Simulation summary

At the PET-OMAD-S (machine-learned potential) level, ZrGe (No. 63) shows a lowest optical phonon frequency at Γ (imaginary shown as negative) of 104.4 cm^-1.

According to LDA, RhIrHfMg (No. 216) has a lowest optical phonon frequency at Γ (imaginary shown as negative) of 158.8 cm^-1.

At the PBEsol level, Al2Ga3N4Sb (No. 160) shows a lowest optical phonon frequency at Γ (imaginary shown as negative) of 32.21 cm^-1.

At the PET-OMAD-S (machine-learned potential) level, HfCdO3 (No. 148) shows a lowest optical phonon frequency at Γ (imaginary shown as negative) of 98.41 cm^-1.

At the PET-OMAD-S (machine-learned potential) level, Zn2BeMgS4 (No. 160) shows a lowest optical phonon frequency at Γ (imaginary shown as negative) of 57.62 cm^-1.

According to PBEsol, TaNb3AsBi3 (No. 25) (uniaxial strain ∥ [010]: -1.2%) has a lowest optical phonon frequency at Γ (imaginary shown as negative) of 40.58 cm^-1.

At the PET-OMat-S (machine-learned potential) level, AlNi2Sc (No. 123) shows a lowest optical phonon frequency at Γ (imaginary shown as negative) of 151.1 cm^-1.

At the PET-OMat-S (machine-learned potential) level, CuLiH (No. 123) (remark: doubtful: it relaxed to a cell whose proportions differ from the given one's by over 8%) shows a lowest optical phonon frequency at Γ (imaginary shown as negative) of 170.4 cm^-1.

According to r²SCAN, NbTaSnO6 (No. 8) (biaxially strained by +1% in the (001) plane) has a lowest optical phonon frequency at Γ (imaginary shown as negative) of -82.39 cm^-1.

At the PBEsol level, Al2InPAs2 (No. 156) (uniaxial strain ∥ [0001]: -1%) shows a lowest optical phonon frequency at Γ (imaginary shown as negative) of 45.89 cm^-1, a lattice thermal conductivity at 300 K, averaged over x, y and z of 17.54 W/m-K, a phonon thermal conductivity perpendicular to the c-axis at 300 K of 20.60 W/m-K, a c-axis phonon thermal conductivity κ_ph at T = 300 K of 11.44 W/m-K and a mean phonon thermal conductivity κ_ph at 300 K, excluding phonon-isotope scattering of 17.56 W/m-K.

According to PBEsol, AlWO4 (No. 12) (biaxially strained by +1% in the (010) plane) has a lowest optical phonon frequency at Γ (imaginary shown as negative) of 154.2 cm^-1.

At the PBEsol level, CdMgLi2N2 (No. 160) (cell parameters taken from Li2MgZnN2) shows a lowest optical phonon frequency at Γ (imaginary shown as negative) of 172.0 cm^-1.

At the PBEsol level, CaBa3O4 (No. 65) shows a lowest optical phonon frequency at Γ (imaginary shown as negative) of -114.8 cm^-1, an average ε_∞ of 4.264 and a mean long-wavelength refractive index of 2.065.

At the PET-MAD-S 1.6 (machine-learned potential) level, GaIn2Zr (No. 139) (at p = 1.5 GPa) shows a lowest optical phonon frequency at Γ (imaginary shown as negative) of 90.16 cm^-1.

At the SevenNet-l3i5 (machine-learned potential) level, MoW3 (No. 65) shows a lowest optical phonon frequency at Γ (imaginary shown as negative) of 51.07 cm^-1.

At the r²SCAN level, V2SiO5 (No. 141) (-4.5% uniaxial deformation along [001], cell otherwise fixed) shows a lowest optical phonon frequency at Γ (imaginary shown as negative) of -71.22 cm^-1.

According to r²SCAN, Al2In3P2As3 (No. 160) (cell parameters taken from In3Ga2P2As3) has a lowest optical phonon frequency at Γ (imaginary shown as negative) of 37.29 cm^-1.

At the PET-OMat-S+D3(BJ) (machine-learned potential) level, AlBr2I (No. 2) shows a lowest optical phonon frequency at Γ (imaginary shown as negative) of 22.41 cm^-1.

At the HSE06 level, AgY2O2 (No. 139) shows a lowest optical phonon frequency at Γ (imaginary shown as negative) of 70.48 cm^-1.

At the r2SCAN+D3(BJ) level, skippenite (Bi2Se2Te) (No. 166) (+1.2% shear deformation between [1-100] and [11-20]) shows a lowest optical phonon frequency at Γ (imaginary shown as negative) of 41.55 cm^-1.

According to r²SCAN, Ga5AlSb6 (C222) has a lowest optical phonon frequency at Γ (imaginary shown as negative) of 57.90 cm^-1, a lattice thermal conductivity at 300 K, averaged over x, y and z of 33.90 W/m-K and a mean phonon thermal conductivity κ_ph at 300 K, excluding phonon-isotope scattering of 34.56 W/m-K.

According to r²SCAN, AlWNbTi (No. 99) (at p = 5 GPa) has a lowest optical phonon frequency at Γ (imaginary shown as negative) of 160.0 cm^-1.

At the r²SCAN level, CrB-type CaSi (No. 63) (uniaxial strain ∥ [100]: -1%) shows a lowest optical phonon frequency at Γ (imaginary shown as negative) of 155.5 cm^-1, an electron-phonon coupling strength λ of 0.245 and an electronic mean free path at T = 300 K of 9.705 nm.

According to HSE12, Ti2AgAl3 (Cmmm) has a lowest optical phonon frequency at Γ (imaginary shown as negative) of 116.1 cm^-1.